Computed values

| Formula | Case | Method | Remark | Result |
|---|---|---|---|---|
| a free-standing (100) film of 6 cation layers cut from non-polar orthorhombic (Pbcn) Hf0.5Zr0.5O2 | indexed on a 4.9 × 5.7 × 5.2 Å cell, Hf and Zr in alternate planes, with 1 H2O taken up on each face per 30 Å² cell | r2SCAN+rVV10 | not checked against measurements | effective coordination number in cation layer 1 (counted from the surface, mean of both faces) 5.2; effective coordination number in cation layer 2 (counted from the surface, mean of both faces) 5.8; effective coordination number in cation layer 3 (counted from the surface, mean of both faces) 5.8 |
| T-phase (P42/nmc) HfO2 (101) film with 3 layers of metal ions and vacuum on both sides | indexed in a 3.6 × 3.6 × 5.2 Å basis, double-sided H2O adsorption, 4 per side per 45 Å² cell | r2SCAN+rVV10 | not checked against measurements; it may have no barrier to the lower form; only metastable | effective coordination number in cation layer 1 (counted from the surface, mean of both faces) 6.0; effective coordination number in cation layer 2 (counted from the surface, mean of both faces) 6.4 |
| Pca2_1 ZrO2 (001) slab in vacuum (6 cation layers) | polar axis: c, cell area: 27 Å², adsorbed H2O: 2 per face, H⁺ moved from positive to negative face: 1 | r2SCAN+rVV10 | not checked against measurements | effective coordination number in cation layer 1 (counted from the polarization's positive face) 6.7; effective coordination number in cation layer 2 (counted from the polarization's positive face) 6.8; effective coordination number in cation layer 3 (counted from the polarization's positive face) 6.8; effective coordination number in cation layer 4 (counted from the polarization's positive face) 6.8; effective coordination number in cation layer 5 (counted from the polarization's positive face) 6.7; effective coordination number in cation layer 6 (counted from the polarization's positive face) 6.7 |